Computed values

| Compound | System | Method | Remark | Result |
|---|---|---|---|---|
| In-Ga-Zn oxide (amorphous, 2:3:1 metal atomic ratio) | O atom (bonded to 1 In and 2 Ga; 3.29 Å from the defect) at interstitial H (charge -1; as H on metal; nearest metals Ga at 1.7 Å, In at 2.2 Å, Ga at 2.8 Å, Zn at 2.9 Å and In at 3.0 Å) | LAK on r2SCAN geometries | such values missed their lab check; a learned potential made the glass; usually not the lowest form at this charge; includes a lasting rearrangement of the glass | ¹⁷O quadrupolar coupling constant C_Q 4.33 MHz |
| amorphous In-Zn oxide (In:Zn = 5:1) | O atom (bonded to 4 In; 3.62 Å from the defect) at interstitial H (charge -1; as H on metal; nearest metals Zn at 1.8 Å, In at 2.0 Å, In at 3.3 Å, In at 3.3 Å and In at 3.4 Å) | HSE06 on r2SCAN geometries | such values missed their lab check; a learned potential made the glass; usually not the lowest form at this charge | ¹⁷O quadrupolar coupling constant C_Q 3.05 MHz |
| In-Ga-Zn oxide (amorphous, 3:2:1 metal atomic ratio) | O atom (bonded to 3 In and 1 Ga at 1.86 to 2.40 Å), quenched structure 5, no defects | r2SCAN with semicore states | such values missed their lab check; a learned potential made the glass | ¹⁷O quadrupolar coupling constant C_Q 2.59 MHz |
| amorphous oxide of Ga and Zn in the atomic ratio 2:1 | O atom (bonded to 2 Ga and 1 Zn; 3.63 Å from the defect) at interstitial H (charge -1; as a hydroxyl; nearest metals Ga at 2.4 Å, Zn at 2.4 Å, Zn at 2.5 Å, Ga at 3.0 Å and Ga at 3.4 Å) | r2SCAN meta-GGA | such values missed their lab check; a learned potential made the glass; metals trap two of the electrons; includes a lasting rearrangement of the glass | ¹⁷O quadrupolar coupling constant C_Q 5.40 MHz; η (EFG) 0.61 |
| amorphous In-Ga oxide (In:Ga = 2:1) | O atom (bonded to 2 In and 1 Ga; to 3 In and 1 Ga without the defect; 2.80 Å from the defect) at an O vacancy (charge +2; the missing O was bonded to 1 In and 2 Ga; nearest metals Ga at 2.6 Å, In at 2.7 Å, In at 2.9 Å, Ga at 2.9 Å and Ga at 3.5 Å) | LAK on r2SCAN geometries | such values missed their lab check; a learned potential made the glass; includes a lasting rearrangement of the glass | ¹⁷O quadrupolar coupling constant C_Q 4.62 MHz |
| amorphous In-Ga oxide (In:Ga = 1:5) | O atom (bonded to 1 In and 2 Ga at 1.82 to 2.04 Å), defect-free, quenched sample 3 | LAK on r2SCAN geometries | such values missed their lab check; a learned potential made the glass | ¹⁷O quadrupolar coupling constant C_Q 4.34 MHz |
| amorphous oxide of In and Zn in the atomic ratio 2:1 | O atom (bonded to 4 In; 2.94 Å from the defect) at an O vacancy holding one H (charge +1; as H on metal; the missing O was bonded to 4 In; nearest metals In at 1.9 Å, In at 2.4 Å, In at 2.4 Å, In at 2.8 Å and Zn at 3.5 Å) | LAK on r2SCAN geometries | such values missed their lab check; a learned potential made the glass | ¹⁷O quadrupolar coupling constant C_Q 2.46 MHz |
| amorphous oxide of Ga and Zn in the atomic ratio 1:1 | O atom (neighbours Ga at 1.93 Å (which has 4 O), Ga at 1.94 Å (4 O), Ga at 1.97 Å (4 O), Zn at 2.20 Å (4 O); 1.89 Å from the defect) at an O vacancy (charge +2; the missing O was bonded to 2 Ga and 1 Zn; nearest metals Ga at 1.7 Å, Ga at 2.0 Å, Zn at 2.3 Å, Ga at 2.6 Å and Ga at 2.7 Å) | r2SCAN meta-GGA | such values missed their lab check; a learned potential made the glass; the sign means little, as η is near 1 | ¹⁷O quadrupolar coupling constant C_Q -2.77 MHz; η (EFG) 0.86 |